Au5Se (P-62m) | MACE-MPA-0 (machine-learned potential) | c44 10.17 GPa | Poisson's ratio ν_H in the Hill approximation 0.462 | polycrystalline longitudinal sound velocity 2.865 km/s | polycrystalline transverse sound velocity 0.762 km/s | θ_D^el 97.49 K
RhIr2Al4 (R-3m) | SevenNet-l3i5 (machine-learned potential) | c44 34.13 GPa | Poisson's ratio ν_H in the Hill approximation 0.377 | polycrystalline longitudinal sound velocity 5.021 km/s | polycrystalline transverse sound velocity 2.234 km/s | θ_D^el 303.4 K
trigonal La2H2ClI3 (P3m1) | PET-OMat-S+D3(BJ) (machine-learned potential) | c44 9.05 GPa | Poisson's ratio ν_H in the Hill approximation 0.235
hexagonal CuTi6Te2 (P-62m) | PET-OMAD-S (machine-learned potential) | c44 64.04 GPa | Poisson's ratio ν_H in the Hill approximation 0.294 | polycrystalline longitudinal sound velocity 5.525 km/s | polycrystalline transverse sound velocity 2.982 km/s | θ_D^el 384.6 K
NiCu2Al (P4/mmm) | EAM (force field) | c44 38.58 GPa | Poisson's ratio ν_H in the Hill approximation 0.377
rhombohedral Nb5Zr2 (R-3m) | SevenNet-l3i5 (machine-learned potential) (remark: doubtful: it relaxed to a cell whose proportions differ from the given one's by over 8%) | c44 30.62 GPa | Poisson's ratio ν_H in the Hill approximation 0.406 | polycrystalline longitudinal sound velocity 4.670 km/s | polycrystalline transverse sound velocity 1.854 km/s | θ_D^el 231.4 K
tetragonal La3Si2N3O4 (I-4m2) | MACE-MPA-0 (machine-learned potential) | c44 119.3 GPa | Poisson's ratio ν_H in the Hill approximation 0.261 | polycrystalline longitudinal sound velocity 6.821 km/s | polycrystalline transverse sound velocity 3.882 km/s | θ_D^el 560.5 K
HfAsP (P4/nmm) | PET-MAD-S 1.6 (machine-learned potential) | c44 59.30 GPa | Poisson's ratio ν_H in the Hill approximation 0.235 | polycrystalline longitudinal sound velocity 4.708 km/s | polycrystalline transverse sound velocity 2.772 km/s | θ_D^el 352.9 K
KLi2Bi (R-3m) | PET-OMAD-S+D3(BJ) (machine-learned potential) | c44 11.44 GPa | Poisson's ratio ν_H in the Hill approximation 0.080 | polycrystalline longitudinal sound velocity 3.205 km/s | polycrystalline transverse sound velocity 2.166 km/s | θ_D^el 238.6 K
hexagonal Au2ScMgSi2 (P-6m2) | MACE-MPA-0 (machine-learned potential) | c44 34.66 GPa | Poisson's ratio ν_H in the Hill approximation 0.320 | polycrystalline longitudinal sound velocity 4.203 km/s | polycrystalline transverse sound velocity 2.162 km/s | θ_D^el 276.6 K
hexagonal Cu4SrBa (P6/mmm) | PET-OMat-S (machine-learned potential) | c44 21.91 GPa | Poisson's ratio ν_H in the Hill approximation 0.288 | polycrystalline longitudinal sound velocity 3.428 km/s | polycrystalline transverse sound velocity 1.872 km/s | θ_D^el 217.1 K
trigonal Ba2BO3Br (P-3m1) | MACE-MPA-0 (machine-learned potential) | c44 13.28 GPa | Poisson's ratio ν_H in the Hill approximation 0.306 | polycrystalline longitudinal sound velocity 3.790 km/s | polycrystalline transverse sound velocity 2.004 km/s | θ_D^el 239.1 K
hexagonal LuTeH (P-6m2) | PET-OMat-S (machine-learned potential) | c44 72.33 GPa | Poisson's ratio ν_H in the Hill approximation 0.212 | polycrystalline longitudinal sound velocity 4.251 km/s | polycrystalline transverse sound velocity 2.571 km/s | θ_D^el 320.1 K
trigonal Al2GaAs3 (P31m) | PET-MAD-S 1.6 (machine-learned potential) | c44 32.01 GPa | Poisson's ratio ν_H in the Hill approximation 0.255 | empirical-model Hv 5.989 GPa | polycrystalline longitudinal sound velocity 5.357 km/s | polycrystalline transverse sound velocity 3.070 km/s | θ_D^el 357.5 K
rhombohedral As2SSe2 (R-3m) | MACE-MPA-0+D3(BJ) (machine-learned potential) | c44 7.68 GPa | Poisson's ratio ν_H in the Hill approximation 0.316
Cd7S4Te3 (R3m) | PET-OMat-S (machine-learned potential) | c44 12.95 GPa | Poisson's ratio ν_H in the Hill approximation 0.341 | polycrystalline longitudinal sound velocity 3.505 km/s | polycrystalline transverse sound velocity 1.720 km/s | θ_D^el 184.6 K